DFT results

With r2SCAN on HSE06 geometries, we obtain for Hf on Si's site next to S on O's site in alpha-quartz SiO2 in P3221 (charge +1, spin 1/2, about C1 symmetry, nucleus: O with 2 Si at 1.60 to 1.62 Å, 3.05 Å from the atom with the most spin, the lower in isotropic coupling's size of 2 such) (remark: in a test radical the isotropic part was over 25% off the all-electron value) an isotropic ¹⁷O hyperfine constant A$_{iso}$ of -3.24 MHz and an anisotropic ¹⁷O hyperfine coupling constant b (A∥ = a + 2b) of -4.95 MHz. Calculations on the band of the antisymmetric Si-C stretch of CH3 bonded to Si (mixed with the rock of CH3 bonded to Si; one mode per cell) at the reacting site after the step Si-H* + SiMe3Cl → Si-SiMe3* + HCl on H-saturated Si(100)-2×1 (two H per dimer, one on each Si) (simulation cell of 1.2 nm²) with PBEsol (remark: not checked against measurements; the product may have lower forms; rough, from few k-points) yield an in-plane infrared intensity I$_x$ + I$_y$ per cell of 13 km/mol. With HSE06, we obtain for a Ti vacancy in a stack of monoclinic HfO2(010) between TiN(001) electrodes with 7.5 more O per nm² (interface 1, first electrode layer from the oxide, 5 nitrogen and 1 oxygen neighbours, N = 9.4×10¹³ cm⁻²) (remark: one site in one model; includes another atom's leaving its site; includes a wider rearrangement of the stack; another form of the defect shifts it differently; only its sign was checked against measurements) a change in the barrier to electrons at the gate electrode (positive when the effective work function goes up) of -0.15 eV. Calculations on the gas-phase ligand exchange Pt(CH3)2(cod) + SiH2Cl2 → PtH(CH3)(cod) + SiHCl2CH3 (cod: 1,5-cyclooctadiene) with r2SCAN-D4//ωB97X-D3(BJ) (remark: not checked against measurements) yield a ΔH$_r$(T = 298 K) of -54.8 kJ/mol. Calculations on inward hopping of F atoms at the Al-terminated (001) facet of θ-CuAl$_2$ (most weakly bound F adatom at a coverage of 9.6 atoms/nm² (7 per cell), the rest remaining adsorbed, from its most stable surface site to its most stable subsurface site within 2.15 Å of the surface) with rev-vdW-DF2 (remark: not checked against measurements; the layer reconstructs the surface, and other reconstructions may be lower; a whole plane shifted sideways, so it may depend on the slab's size; the saddle leads to a state with a displaced host atom) yield an overall activation energy (no ZPE) of 1.40 eV and a barrier zero-point correction ΔZPE of -0.02 eV. With RPBE//rev-vdW-DF2, we obtain for the reaction SiF3CH3* → SiF2CH3* + F* on Co/Si-terminated CoSi2(110) a saddle-point energy with respect to the gaseous reactant of 1.52 eV. With DD-r2SCAN, we obtain for N on Ge's site next to a vacancy of Ge in diamond-cubic Ge in Fd-3m (in its lowest form at each charge) a P$_{min}$ (q = -2, E$_F$ at VBM), lowest principal value of the elastic dipole tensor P$_{ij}$ (P > 0 for expansion) of -24.9 eV, an elastic dipole tensor, middle principal component, q = -2, E$_F$ at VBM, positive if the defect expands the lattice of -16.4 eV and an elastic dipole tensor, max. principal value (q = -2, E$_F$ at VBM, > 0 for expansion) of -4.8 eV. With LDA, we obtain for layer-ordered wurtzite AlN with all dopants in every second basal plane (Mg on 25% and Zr on 25% of all cation sites) (relaxed lattice, Al$_{24}$Mg$_{12}$Zr$_{12}$N$_{48}$ simulation cell) (remark: the same calculation in r2SCAN+rVV10 missed its lab check) an ε∞ (E ⊥ c) of 5.88 and an optical dielectric constant along the c-axis of 6.09. Calculations on the As$_{\mathrm{Al}}$ defect in cubic gallium aluminum phosphide Ga$_3$AlP$_4$ in P$\bar{4}$3m (chemically ordered alloy, elemental reservoirs (Δμ$_i$ = 0 for all species)) with HSE06 (remark: not checked against measurements) yield a defect formation energy E^f for a mid-gap Fermi level of 3.31 eV, a ground-state defect charge for E$_F$ − E$_V$ = E$_g$/2 of 1 e, a defect formation energy at the valence band maximum (q = +2) of 1.23 eV, a defect formation energy at the valence band maximum (q = +1) of 2.17 eV, a defect formation energy at the valence band maximum (q = 0) of 3.53 eV and a defect formation energy at the valence band maximum (q = -1) of 5.79 eV. With ωB97M-V/SMD//B3LYP-D4, we obtain for the second transition state in the aqueous cleavage of the B-O bond of B(OH)2-OSi(OH)3 (a cluster model of borosilicate glass) by F⁻ (6 further explicit waters, etchant at 1 mol/L, associative path; at this point: B-O breaks) a Wiberg bond index of the B–O bond to the leaving group of 0.17, a partial charge on the central B from IAO population analysis of 0.98 e and a leaving O atom charge (IAO) of -1.01 e. With rev-vdW-DF2, we obtain for the splitting of surface-bound Si$_3$H$_8$ into adsorbed SiH$_3$SiH$_2$SiH$_2$ and one hydrogen adatom on the silicon-terminated (110) face of Mo$_3$Si precovered with 8.9 chlorine atoms per square nanometer (A = 1.35 nm²) (remark: this method missed its lab check on clean surfaces' barriers; the barrier may be too high, as the path starts above the reactants' lowest state; the saddle has no imaginary mode on a rigid slab; the layer rearranges into a higher form than its reference, and a lower one may exist; the barrier may be too low, as DFT didn't follow the whole path) an activation energy from the adsorbed reactant of 1.54 eV and a saddle-point energy with respect to the gaseous reactant of 1.16 eV. Calculations on a surface O atom (bonded to 2 Ga, and to Zn of the adsorbate; 1.8 Å below the adsorbate-free surface's top heavy atom; one of 2 alike) beside the adsorbed product of the step O-H* + O-ZnEt* → (O)2Zn* + C2H6 (earlier: ZnEt2 binds at O-H and loses Et as C2H6) on β-phase Ga$_2$O$_3$ (010) facet with a hydroxyl layer of 5.8 terminally bound and 5.8 bridge-bonded OH per nm² (0.73 nm⁻² coverage) with r2SCAN on r2SCAN+rVV10 geometries (remark: the product may have lower forms) yield a ground-state partial charge on O from Bader analysis of -1.28 e, a QTAIM charge of O in the presence of the core hole, including the hole's charge of -0.77 e and a difference between the highest and lowest initial-state O 1s shifts of like atoms of 0.05 eV. Calculations on the band of the O-H stretch of weakly hydrogen-bonded OH bonded to two Al (the lower in wavenumber of 2 such; one mode per cell) at the reacting site before the step O-SiMe3* + TiCl4 → O-TiCl3* + SiMe3Cl (earlier: SiMe3(NMe2) binds at O-H and loses NMe2 as HNMe2) on hydroxylated (0001) surface of α-Al$_2$O$_3$ at a bridging OH coverage of 15.3 nm⁻² (simulation cell of 1.4 nm²) with rev-vdW-DF2 (remark: such values missed their lab check in r2SCAN+rVV10) yield a harm. freq. of 3719 cm^-1. Calculations on CH$_2$ on Ru(0001) with 3.1 Me-amd nm⁻² preadsorbed (1.59 nm² cell, Me-amd: N,N'-dimethylacetamidinate) with rev-vdW-DF2 (remark: this method missed its lab check on clean surfaces) yield an energy of formation from CH$_4$(g) and H$_2$(g) of 0.63 eV. With PBEsol on r2SCAN geometries, we obtain for W impurity in trigonal Ni-Al compound Ni$_2$Al$_3$ in P$\bar{3}$m1 (rich limits from the elemental reference phases or the onset of spontaneous vacancy formation, neglecting secondary compound phases) (remark: the same calculation in r2SCAN missed its lab check; this route is in doubt) a Ni-rich equilibrium activation enthalpy of diffusion via V_Ni, with its most stable site as the zero of energy of 5.96 eV and an activation energy for Ni-vacancy-mediated diffusion at equilibrium under Al-rich conditions, referenced to the most stable site of 2.07 eV. With LAK on r2SCAN geometries, we obtain for gallium-doped diamond (Fd-3m, 1.56% of C sites substituted, 2.8×10²¹ cm⁻³) (periodic dopants in the neutral charge state, lattice vectors of the r2SCAN-relaxed undoped host, spin-orbit effects omitted) (remark: not checked against measurements; its carriers are neither clearly free nor bound; the valence band edge is ill-defined) a calculated minority-spin in-gap impurity band centroid above the valence band edge of 0.32 eV, a calculated minority-spin in-gap impurity band minimum (energy above the VBM) of 0.05 eV, a calculated minority-spin in-gap impurity band maximum above the valence band edge of 0.74 eV, a degree of filling of the minority-spin dopant band in the forbidden gap of 72 %, a proportion of the impurity-induced minority-spin gap states residing on gallium of 21 % and a weight of the minority-spin in-gap impurity band on the neighbors of Ga of 30 %. With HSE06 at r2SCAN's lattice, we obtain for the (Y$_{\mathrm{Zr}}$ + N$_{\mathrm{O}}$) complex in hafnium zirconium oxide HfZrO$_4$ in Pc (orthorhombic (polar), (001) planes occupied alternately by Hf and Zr, defect charge +2, O site with CN = 3, C1 local symmetry) (remark: the structure may be metastable in r2SCAN) an average distance between the defect N atom and 2 neighboring O atoms of 1.444 angstrom. With HSE06, we obtain for Ce on Y's site in YAl3N4 in Cm (an ordered alloy) (remark: less sure for a partly filled d or f shell; the host's gap may be too narrow; not checked against measurements) a donor level (+1/0) above E$_v$ of 2.28 eV and a donor level (+1/0) below E$_c$ of 1.45 eV. Calculations on bcc Mo Σ5 (001) twist grain boundary containing Au (1 solute atom per 0.99 nm²) with r2SCAN (remark: only its sign was checked against measurements) yield a free-surface minus interface segregation energy per solute atom (Rice-Wang, negative = embrittling), with the solute at its as-cleaved surface site of -1.27 eV and a change in the Griffith work of interfacial separation due to the solute (solute left at the site where cleavage finds it) of -0.20 J m-2. Calculations on an Ir atom (in C10H14IrO4; bonded to 4 O, and to 2 O of the surface) of the adsorbed product of the step O-H* + Ir(acac)3 → O-Ir(acac)2* + Hacac on hydroxylated m-HfO$_2$($\bar{1}$11) with terminal and bridging OH coverages of 2.3 and 2.3 nm⁻² (0.76 nm⁻² coverage) with PBEsol ΔSCF on r2SCAN+rVV10 geometries (remark: its lab check passed, but had no case like this; its calibration, in a metal, may not carry over; the product may have lower forms; less sure for a transition metal in a compound) yield an Ir 4f7/2 binding energy (referenced to the vacuum level of the adsorbate-free surface, calibrated to one measured line) of 67.20 eV. Calculations on the aqueous process yielding P(O)(OH)2(OAlCl2(H2O)) + SbH3 from H3PO4 + AlCl2(SbH2)(H2O) (1 molar in pure water, molecules treated as undissociated, explicit solvent omitted) with ωB97M-V/C-PCM//B3LYP-D4 (remark: checked against only a few measurements) yield a Gibbs free energy change for the reaction at 25 °C of -120.2 kJ/mol. Calculations on a Ga atom (bonded to 5 O; to 4 O without the defect; 3.70 Å from the defect) at an O vacancy (charge 0; the missing O was bonded to 3 Ga; nearest metals Ga at 1.5 Å, Ga at 1.6 Å, Ga at 2.6 Å, Ga at 3.5 Å and Zn at 3.5 Å) in amorphous mixed oxide of indium, gallium and zinc in the atomic proportions 1:4:1 with r2SCAN (remark: such values missed their lab check; a learned potential made the glass) yield a ⁷¹Ga quadrupole coupling constant (C_Q) of -31.9 MHz and an EFG asymmetry parameter η of 0.25. With LAK on r2SCAN geometries, we obtain for a Ga atom (bonded to 4 O; 2.82 Å from the defect) at an O vacancy with two H 3.9 and 4.1 Å away (charge 0; as two H on metals; the missing O was bonded to 3 Ga; the metals nearest to the vacant site are Ga at 2.1 Å, Ga at 2.1 Å, Ga at 2.8 Å, Ga at 2.9 Å and Ga at 2.9 Å) in indium gallium oxide (amorphous, 1 In per 5 Ga) (remark: such values missed their lab check; a learned potential made the glass; includes a lasting rearrangement of the glass) a ⁷¹Ga quadrupole coupling constant (C_Q) of -15.2 MHz. Calculations on an O atom (bonded to 2 In and 2 Zn; 2.69 Å from the defect) at an O vacancy (charge +2; the missing O was bonded to 1 In and 3 Zn; nearest metals Zn at 2.3 Å, In at 2.4 Å, Zn at 2.8 Å, Zn at 2.9 Å and Zn at 3.0 Å) in indium zinc oxide (amorphous, 1 In per 2 Zn) with r2SCAN (remark: not checked against measurements; a learned potential made the glass; without the cell's charged background, about 0.2 eV higher per unit of positive charge; with the core hole its sign may differ) yield an O 1s binding energy shift in the initial-state approximation, relative to the O mean in the pristine film of 0.63 eV and an O 1s binding energy shift in the initial-state approximation, relative to the same atom without the defect of 0.57 eV. Calculations on the (Mn$_{\mathrm{Ga}}$ + B$_{\mathrm{Ga}}$) complex in gallium nitride GaN (most stable geometry for each charge state) with r2SCAN (remark: not checked against measurements) yield an acceptor level (0/-1) above E$_v$ of 1.51 eV, a pressure coefficient of the (0/-1) charge transition level with respect to the valence band edge of 17 meV/GPa and a pressure coefficient of the energy separation from the (0/-1) level up to the CBM of 19 meV/GPa. With BEEF-vdW on rescaled rev-vdW-DF2 geometries, we obtain for Pd at one Ti site 4.2 Å deep in the TiN(100) slab (remark: the same calculation in rev-vdW-DF2 missed its lab check on pure metals) a substitutional energy of Pd at the Ti site (μ_Pd and μ_Ti from the pure solids) of 6.05 eV. Calculations on Os diffusion via vacancies in hexagonal molybdenum carbide MoC in P$\bar{6}$m2 (C sublattice, paired with V_C, rich limits at the elemental references or the onset of spontaneous vacancy formation, other compounds not considered) with r2SCAN (remark: this method missed its lab check; diffusion in real samples may be far faster) yield a diffusion activation energy at the equilibrium vacancy concentration under Mo-rich conditions of 3.62 eV and a diffusion activation energy at the equilibrium vacancy concentration under C-rich conditions of 4.05 eV. Calculations on wurtzite ZnO with Cd on 8.33% of the cation sites ((0001) film at -1% biaxial strain, one quasi-random Zn44Cd4O48 cell) with r2SCAN+rVV10 (remark: this method missed its lab check) yield an ε∞ (E ⊥ c) of 4.58 and an optical dielectric constant along the c-axis of 4.69. Calculations on the NH$_3$ + F → NH$_2$ + HF reaction with all species adsorbed on Rh(100) with rev-vdW-DF2 yield a d(N–H) at the transition state for the bond being cleaved of 1.43 angstrom, a d$_{TS}$(H-F), forming bond of 1.08 angstrom, a magnitude of the imaginary frequency at the transition state in the rigid-slab approximation of 370 cm^-1, a net Bader charge on the adsorbate in the activated complex of -0.43 e and a ΔE$_{ZPE}$‡ for the forward reaction of -0.13 eV. Calculations on a Mo atom (bonded to O and 4 Cl, and to O of the surface) of intact adsorbed MoOCl4 on Ir(111), with a quarter layer of O in fcc hollows (2×2) (coverage 0.98 per nm²) with PBEsol ΔSCF on r2SCAN+rVV10 geometries (remark: not checked against measurements; at best metastable, as a reacted form is lower; less sure for a transition metal in a compound) yield a Mo 3d5/2 CLS after adding the surface's pre-adsorption work function (ref. Mo bonded to O and 4 Cl in MoOCl$_4$ gas) of -4.16 eV. Calculations on an F atom (bonded to Ge of the surface) of reacted NF3 (split into FN (on Ge and Si), F (on Si) and F (on Ge)) on clean, dimerized Si$_{0.5}$Ge$_{0.5}$(100) with p(2x2) dimer buckling (0.82 nm⁻² coverage) with HSE06 ΔSCF on r2SCAN+rVV10 geometries (remark: one random arrangement of the alloy; other products may be lower) yield a F 1s binding energy (referenced to the vacuum level of the adsorbate-free surface, calibrated to one measured line) of 689.14 eV. With r2SCAN, we obtain for the N$_{\mathrm{O}}$ defect in anatase TiO$_2$ in I4$_1$/amd (spin magnetic moments of 0 and 1 μB in charge states +7 and +6, respectively) (remark: it has rearranged away from the named sites; the same atoms are lower as another defect; one charge is never the lowest (negative U); an unsure charge correction) a mass-weighted structural difference ΔQ = (Σ m$_i$ ΔR_i²)^½ between charge states +7 and +6 of 2.50 amu^½ Å and a max. atomic displacement, +7/+6 of 0.23 angstrom.